First-principles data

RbInTe2 (I4/mcm) by r2SCAN+rVV10 → enthalpy of formation -0.89 eV atom⁻¹
CsTaWO6 (Ima2) by r2SCAN meta-GGA → ion-clamped dielectric constant (r²SCAN) 4.55
NaY2AgS4 (P2/m), element: Ag by PBEsol, harmonic → lowest Γ-point optical phonon frequency (PBEsol, negative if imaginary) -22 cm^-1, ω_max(Γ) (PBEsol, no NAC) 283 cm^-1, lowest phonon frequency at cell-doubling q-points (PBEsol, negative if imaginary) -27 cm^-1, largest imaginary phonon frequency from PBEsol (shown as negative, 0 if none) -27 cm^-1, maximum lattice vibrational frequency at the PBEsol level 315 cm^-1
Rb2ScInO4 (P2/m) by HSE06 hybrid DFT → calculated direct band gap 4.52 eV
La3MgO (Pm-3m) by r2SCAN meta-GGA → crystallographic density Dx 5.65 g/cm3, ΔE vs. competing phases -36 meV per atom, cohesive energy Ec 4.58 eV atom⁻¹, N(EF) 0.71 per eV per atom
Fe2P-type Pt2Ge (P-62m), compare: structure by PBEsol against the same structure → PBEsol energy relative to the lower-energy structure in its trial report 27 meV per atom
HgNb2O6 (C2/m) by r2SCAN+D4 → calculated band gap Eg 2.59 eV
CuZrTaS5 (P21/m) by r2SCAN+rVV10 → m*_DOS,e 1.32 m_0, effective electron mass mn* in the direction of lowest mass 0.22 m_0, energy separation to the next conduction band at the CBM 0.11 eV, density of states effective mass of holes mdh 2.30 m_0, hole effective mass in the lightest direction 0.58 m_0, vertical energy spacing from the valence band edge to the next band below 0.23 eV
Ba2AsCl (I41/amd) by r2SCAN+rVV10 → calculated band gap Eg 0.72 eV
Nb3Sb (Pm-3n) by r2SCAN meta-GGA → spectrally averaged (700–1350 nm) volume-normalised absorption of a small nanosphere in water 3.6 μm² per μm³, spectrally averaged (400–700 nm) volume-normalised absorption of a small nanosphere in water 9.9 μm² per μm³
LaCuAl4Ge2 (R-3m) by GGA-PBEsol → ρph(300 K) along the most conductive axis 13.60 uOhm cm, resistivity anisotropy ρ_max/ρ_min 3.04, phonon-limited electrical resistivity at 77 K from the Ziman formula 2.35 uOhm cm, relative temperature coefficient of the electron-phonon resistivity, d(ln ρ)/dT, at 300 K 0.38 % per K, Drude relaxation time at 300 K 22.2 fs, ħω_p (PBEsol) 3.55 eV
YIrSe3 (Cmcm) by r2SCAN meta-GGA → magnetic moment 0.00 μ_B/atom
BaZnO2 (barium zincate) (Cmcm) by r2SCAN with independent particles and HSE06's gap, where absorption reaches 1 per μm (remark: by direct transitions alone, 1.08 eV above the indirect gap) → photon energy at α = 1 × 10⁴ cm⁻¹ 3.76 eV
ReAlSi (Ibam) by r2SCAN meta-GGA → effective hole mass mh* along the direction of largest mass 8.73 m_0, density of states effective mass of holes mdh 0.66 m_0, vertical energy spacing from the valence band edge to the next band below 0.85 eV, minimum splitting between the top two valence bands near the VBM 0.75 eV, contrast between the preferred directions of electrons and holes 26.5, average effective mass of the heavier carrier 0.54 m_0
KAlBr4 (Pnna) by r2SCAN meta-GGA → enthalpy of formation -1.59 eV atom⁻¹
ZrIBr (Pnma) by vdW-DF3-opt2 → ΔE vs. competing phases 9 meV per atom